With r2SCAN+U and HSE06, we obtain for monoclinic Ni(VO)2(PO4)2 (space group P21/c) a low-frequency dielectric constant of 8.6.

Calculations on orthorhombic CsPrMo2O8 (space group Pccm) with DFT (r2SCAN) yield a low-frequency dielectric constant of 9.5.

Calculations on monoclinic potassium hydroxide (space group P21/c) with DFT (r2SCAN) yield a low-frequency dielectric constant of 7.8.

With r2SCAN+U and HSE06, we obtain for Ba2YMoO6 (space group C2/m) a low-frequency dielectric constant of 35.2.

With r2SCAN+U+rVV10 and HSE06, we obtain for triclinic nickel hydrazinium sulfate (space group P-1) a low-frequency dielectric constant of 6.1.

With r2SCAN and r2SCAN+rVV10, we obtain for SrCaMgSbAs (space group Cmc21) a low-frequency dielectric constant of 15.7.

With r2SCAN and r2SCAN+rVV10, we obtain for cubic In7AlSb8 (space group F-43m) a low-frequency dielectric constant of 16.3.

With r2SCAN+U and HSE06, we obtain for orthorhombic Sr4FeNbO8 (space group Cmmm) a low-frequency dielectric constant of 28.5.

Calculations on monoclinic TiRhSn (space group Cm) with DFT (r2SCAN) yield a low-frequency dielectric constant of 36.2.

Calculations on tetragonal CuGa3As2Te2 (space group P-4m2) with r2SCAN and r2SCAN+rVV10 yield a low-frequency dielectric constant of 14.0.

Calculations on tetragonal LiFe(SeO3)2 (space group I-42d) with r2SCAN+U and HSE06 yield a low-frequency dielectric constant of 8.7.

With DFT (r2SCAN), we obtain for monoclinic YSiS3 (space group P21/c) a low-frequency dielectric constant of 15.6.

With r2SCAN+U and HSE06, we obtain for Mg5NiO6 (space group C2/m) a low-frequency dielectric constant of 9.8.

With r2SCAN+rVV10 and HSE06, we obtain for orthorhombic Yb(OH)2Cl (space group Pnma) a low-frequency dielectric constant of 10.2.

Calculations on monoclinic Ba2YCu5S6 (space group C2/m) with DFT (r2SCAN) yield a low-frequency dielectric constant of 15.1.

Calculations on orthorhombic tungsten dichloride dioxide (space group Pmc21) with r2SCAN and r2SCAN+rVV10 yield a low-frequency dielectric constant of 6.5.